Calculated properties

## La2Ni2In (P4/mbm), r2SCAN structure
r2SCAN + Boltzmann transport with a constant relaxation time results
remark: this method missed its lab check on Hall coefficients for a constant mean free path; the mean Hall coefficient's sign depends on the scattering that is assumed
ordinary R_H (B ∥ a, B → 0, 295 K): 0.208 ×10⁻¹⁰ m³/C
ordinary weak-field Hall coefficient at 295 K with the field along the c axis (negative for electron-like carriers): -0.740 ×10⁻¹⁰ m³/C
directionally averaged low-field Hall coefficient R_0 at T = 295 K: -0.108 ×10⁻¹⁰ m³/C

## Li2Rh3B2 (Pbam), r2SCAN structure, axes c < a < b
LAK + Boltzmann transport with a constant relaxation time results
remark: the same calculation in r2SCAN missed its lab check on Hall coefficients for a constant mean free path; the mean Hall coefficient's sign depends on the scattering that is assumed
ordinary R_H (B ∥ a, B → 0, 295 K): 6.05 ×10⁻¹⁰ m³/C
ordinary R_H at 295 K (H ∥ b, low-field limit, negative if electron-like): 4.10 ×10⁻¹⁰ m³/C
ordinary weak-field Hall coefficient at 295 K with the field along the c axis (negative for electron-like carriers): -10.3 ×10⁻¹⁰ m³/C
directionally averaged low-field Hall coefficient R_0 at T = 295 K: -0.038 ×10⁻¹⁰ m³/C

## hexagonal LaCuSn (P63/mmc, no. 194), r2SCAN-relaxed structure
LAK + Boltzmann transport with a constant mean free path results
remark: the same calculation in r2SCAN missed its lab check; the mean Hall coefficient's sign depends on the scattering that is assumed; so anisotropic that a polycrystal's value can lie far from the mean
ordinary R_H (B ∥ a, B → 0, 295 K): -6.65 ×10⁻¹⁰ m³/C
ordinary weak-field Hall coefficient at 295 K with the field along the c axis (negative for electron-like carriers): -2.07 ×10⁻¹⁰ m³/C
directionally averaged low-field Hall coefficient R_0 at T = 295 K: -5.12 ×10⁻¹⁰ m³/C

## orthorhombic Rb2LaNb2O7 (Cmcm, no. 63), r2SCAN-optimized geometry, lattice parameters a > b > c
LAK + Boltzmann transport with a constant relaxation time results
remark: the same calculation in r2SCAN missed its lab check on Hall coefficients for a constant mean free path; the mean Hall coefficient's sign depends on the scattering that is assumed; may not be converged; so anisotropic that a polycrystal's value can lie far from the mean; numerically unsure, as it hardly conducts in one direction
ordinary R_H (B ∥ a, B → 0, 295 K): -11.3 ×10⁻¹⁰ m³/C
ordinary R_H at 295 K (H ∥ b, low-field limit, negative if electron-like): 11.0 ×10⁻¹⁰ m³/C
ordinary weak-field Hall coefficient at 295 K with the field along the c axis (negative for electron-like carriers): 5.63 ×10⁻¹⁰ m³/C
directionally averaged low-field Hall coefficient R_0 at T = 295 K: 1.78 ×10⁻¹⁰ m³/C

## Mo, r2SCAN-relaxed structure
LAK + Boltzmann transport with a constant relaxation time results
remark: the same calculation in r2SCAN missed its lab check on Hall coefficients for a constant mean free path; the mean Hall coefficient's sign depends on the scattering that is assumed
ordinary R_H at 295 K (low-field limit, negative if electron-like): 0.836 ×10⁻¹⁰ m³/C

## Y2CuGe6 (Amm2), r2SCAN structure, axes b < a < c
LAK + Boltzmann transport with a constant mean free path results
remark: the same calculation in r2SCAN missed its lab check
ordinary R_H (B ∥ a, B → 0, 295 K): 4.06 ×10⁻¹⁰ m³/C
ordinary R_H at 295 K (H ∥ b, low-field limit, negative if electron-like): 10.7 ×10⁻¹⁰ m³/C
ordinary weak-field Hall coefficient at 295 K with the field along the c axis (negative for electron-like carriers): 8.32 ×10⁻¹⁰ m³/C
directionally averaged low-field Hall coefficient R_0 at T = 295 K: 7.70 ×10⁻¹⁰ m³/C

## cubic PdSbSe (P213, no. 198), r2SCAN-relaxed structure
r2SCAN + Boltzmann transport with a constant mean free path results
remark: this method missed its lab check; the mean Hall coefficient's sign depends on the scattering that is assumed
ordinary R_H at 295 K (low-field limit, negative if electron-like): 4.97 ×10⁻¹⁰ m³/C

## SrCd2 (Imma), r2SCAN structure, axes a < b < c
r2SCAN with spin–orbit coupling + Boltzmann transport with a constant relaxation time results
remark: the same calculation in r2SCAN missed its lab check on Hall coefficients for a constant mean free path
ordinary R_H (B ∥ a, B → 0, 295 K): -2.61 ×10⁻¹⁰ m³/C
ordinary R_H at 295 K (H ∥ b, low-field limit, negative if electron-like): 7.80 ×10⁻¹⁰ m³/C
ordinary weak-field Hall coefficient at 295 K with the field along the c axis (negative for electron-like carriers): 2.71 ×10⁻¹⁰ m³/C
directionally averaged low-field Hall coefficient R_0 at T = 295 K: 2.63 ×10⁻¹⁰ m³/C